Computed values

Task: estimate the PBEsol result for a (100)-oriented GaNi2Sb surface (Pmn21) (7.3 Å film).
Answer: E_surf 1.4 J/m²

Task: estimate the PBEsol result for a (110)-oriented zincblende SiGe surface (3.9 Å film, hydrogen-capped).
Answer: E_vac − E_CBM 2.9 eV